Computed values

## LaCuIn (space group P31m), In-site Ga (Ga_In), substitution level 1/9
BEEF-vdW results
substitution energy: -0.04 eV

## Mn4Ir7Ge6 (space group Im-3m), Cu substituting for Ir (6-fold site), 1 in 14
DFT (r2SCAN) results
remark: not the ground state
substitution energy: 1.95 eV

## CdHg6Te7 (space group Cm), Te-site Br (Br_Te) (site 6 of 7), substitution level 1/21
hybrid DFT (HSE06) results
remark: doubtful
substitution energy: 0.09 eV

## Ti4SiC2S (space group P-6m2), C-site P (P_C), substitution level 1/8
DFT (PBEsol) results
substitution energy: 0.94 eV

## Hf2ZrC2 (space group R-3m), Zr-site Nb (Nb_Zr), substitution level 1/7
PET-MAD-S 1.6 (machine-learned potential) results
substitution energy: 0.48 eV

## Hf3Ta2Ga3 (space group P63/mcm), Ge substituting for Ga, 1 in 12
PET-OMAD-S (machine-learned potential) results
substitution energy: -0.67 eV

## TaTi3Si2Ge2 (space group Pmm2), Ta-site Nb (Nb_Ta), substitution level 1/4
rev-vdW-DF2 results
remark: doubtful: it includes the strain energy of another functional's geometry
substitution energy: -0.29 eV

## Nb4SiC2P (space group P-6m2), Si-site Ge (Ge_Si), substitution level 1/4
DFT (r2SCAN) results
substitution energy: 0.03 eV

## V2W (space group Fd-3m), vanadium-site Mn (Mn_V), substitution level 1/16
DFT (r2SCAN) results
substitution energy: 0.36 eV

## ordered Cd0.5Zn0.5S0.75Te0.25 (space group R3m), Te-site I (I_Te), substitution level 1/4
DFT (LDA) results
remark: doubtful: it includes the strain energy of another functional's geometry
substitution energy: 0.08 eV

## BeCu2Br4 (space group I-42m), Br-site S (S_Br), substitution level 1/20
DFT (r2SCAN) results
substitution energy: 0.78 eV

## M-type lutetium tantalate (space group C2/c), Lu-site Re (Re_Lu), substitution level 1/4
r2SCAN+D3(BJ) results
substitution energy: 10.01 eV

## ZrSeTe (space group Cm), Te-site Sb (Sb_Te) (site 1 of 4), substitution level 1/12
r2SCAN+D3(BJ)-ATM results
substitution energy: 1.66 eV

## ferroelectric orthorhombic zirconia, Zr-site Re (Re_Zr), substitution level 1/8
DFT (PBEsol) results
substitution energy: 7.91 eV

## Ba2In2O5 (space group Ima2), Zn substituting for In (6-fold site), 1 in 8
optPBE-vdW results
remark: doubtful: it includes the strain energy of another functional's geometry
substitution energy: 1.82 eV

## LaIrO4 (space group P21/c), Co substituting for Ir, 1 in 4
hybrid DFT (HSE06) results
remark: doubtful: it includes the strain energy of another functional's geometry
substitution energy: -2.22 eV

## ordered CuIn0.5Ga0.5Te2 (space group I-42m), In-site Cd (Cd_In), substitution level 1/4
rev-vdW-DF2 results
remark: doubtful: it includes the strain energy of another functional's geometry
substitution energy: 0.05 eV

## Sr3Ag2Zn2P4 (space group P-3m1), P-site As (As_P) (3-fold site), substitution level 1/12
vdW-DF2 results
remark: doubtful: it includes the strain energy of another functional's geometry
substitution energy: 0.15 eV

## wurtzstannite CZTS, Sn-site Nb (Nb_Sn), substitution level 1/4
DFT (LDA) results
remark: doubtful: it includes the strain energy of another functional's geometry
substitution energy: -0.66 eV

## Pt3Al (space group P4/mbm), Al-site Zr (Zr_Al), substitution level 1/8
mBEEF results
remark: doubtful: it includes the strain energy of another functional's geometry
substitution energy: -1.58 eV

## Na2Ca2C3O9 (space group Amm2), Ge substituting for C (site 1 of 2), 1 in 6
MS0 results
remark: doubtful: it includes the strain energy of another functional's geometry
substitution energy: 1.31 eV

## IrCuIn4 (space group Fmmm), Cu-site Ag (Ag_Cu), substitution level 1/4
PET-OMat-S (machine-learned potential) results
substitution energy: -0.02 eV

## Ba2LaTaO6 (space group R-3), Ac substituting for Ba, 1 in 8
DFT (r2SCAN) results
substitution energy: 0.75 eV

## hexagonal-diamond Ge (space group P63/mmc), Ni substituting for Ge, 1 in 48
DFT (LDA) results
remark: doubtful: it includes the strain energy of another functional's geometry
substitution energy: 0.95 eV

## MnIr2Co (space group P4/mmm), V substituting for Mn, 1 in 8
DFT (r2SCAN) results
remark: doubtful: the cells may be in different spin or electronic states, so their differences needn't come from the stated change
substitution energy: -0.37 eV

## Sr2Rh4NiSb3 (space group C222), Ag substituting for Rh (site 2 of 3), 1 in 12
PET-OMat-S (machine-learned potential) results
substitution energy: 1.07 eV

## LaScIn (space group P4/nmm), In-site Cd (Cd_In), substitution level 1/8
r2SCAN+D3(BJ)-ATM results
substitution energy: 0.80 eV

## inverse Heusler Mn2CoGe (space group F-43m), Pt substituting for Co, 1 in 8
PET-OMat-S (machine-learned potential) results
substitution energy: 0.28 eV

## In4BiTe2 (space group I41/amd), Te-site S (S_Te), substitution level 1/8
r2SCAN+D3(BJ)-ATM results
substitution energy: -0.34 eV

## YFeC (space group P42/mmc), Y-site Sr (Sr_Y), substitution level 1/8
BLYP results
remark: doubtful: it includes the strain energy of another functional's geometry
substitution energy: 1.99 eV

## RbPt2Se3 (space group R-3m), Br substituting for Se, 1 in 12
optB86b-vdW results
remark: doubtful: it includes the strain energy of another functional's geometry
substitution energy: 0.45 eV

## Ti2Ge (space group I4/mcm), Ge-site Al (Al_Ge), substitution level 1/8
DFT (r2SCAN) results
substitution energy: 1.05 eV